formula & space group & case & method & mean outward relaxation of the nearest neighbours around the defect [Å] & largest displacement magnitude among host-lattice atoms [Å] \\
\hline
TaNbP4 & Cm & neutral Nb vacancy, 36-atom cell & DFT-PBE & -0.037 & 0.395 \\
ScGe2NbO8 & I-4 & neutral Nb-on-Ge antisite (site 2 of 2), 24-atom cell & DFT-PBEsol & 0.094 & 0.187 \\